Crystal & Case & Theory & Remark & Mean nearest-neighbor distance of Be [Å] & Shortest nearest-neighbor distance of Be [Å] & Longest nearest-neighbor distance of Be [Å] & Displacement of Be from the lattice site [Å] & Mean nearest-neighbor distance of the replaced atom in the undoped host [Å] \\
\hline
GaN (hexagonal, P63mc) with 6.25% Be occupancy on the Ga site (2.7×10²¹ cm⁻³) & neutral dopants in a periodic supercell, lattice constants fixed at the undoped r2SCAN values, 3m site symmetry & r²SCAN & not checked against measurements & 1.845 & 1.800 & 1.860 & 0.04 & 1.948 \\